DFT results

* Cu2 Fr2 Te4 Ti1 (No. 21): r2SCAN + SOC spin splitting ΔEVB 16 meV, valence-band spin-splitting coefficient α 0.19 eV Å, conduction-band spin splitting 1 meV, conduction-band spin-splitting coefficient α 0.09 eV Å
* C₁₂H₁₆INO₂S (No. 4): r2SCAN + SOC spin splitting ΔEVB 17 meV, valence-band spin-splitting coefficient α 0.16 eV Å, conduction-band spin splitting 2 meV
* In1 O6 Sb1 Zn2 (No. 146): r2SCAN + SOC spin splitting ΔEVB 13 meV, valence-band spin-splitting coefficient α 0.08 eV Å, conduction-band spin splitting 0.00 meV
* Ag1 Au1 O2 (No. 14): r2SCAN + SOC spin splitting ΔEVB 0.00 meV, valence-band spin-splitting coefficient α 0.00 eV Å, conduction-band spin splitting 0.00 meV, conduction-band spin-splitting coefficient α 0.00 eV Å